| crystal | case | theory | remark | initial-state O 1s core-level binding energy shift relative to the O average in the defect-free film [eV] | initial-state chemical shift of the O 1s XPS binding energy from the same atom's defect-free value [eV] |
|---|---|---|---|---|---|
| melt-quenched amorphous InGaZnO₄ (quench rate 3 K/ps) | O atom (bonded to 2 In and 1 Zn; 3.64 Å from the defect) at an O vacancy holding one H (charge +1; as H on metal; the missing O was bonded to 2 Ga and 1 Zn; nearest metals Ga at 1.8 Å, Ga at 2.0 Å, Zn at 2.7 Å, Zn at 2.9 Å and Zn at 3.2 Å) | r²SCAN | not checked against measurements; a learned potential made the glass; without the cell's charged background, about 0.2 eV higher per unit of positive charge; with the core hole its sign may differ | -0.47 | 0.18 |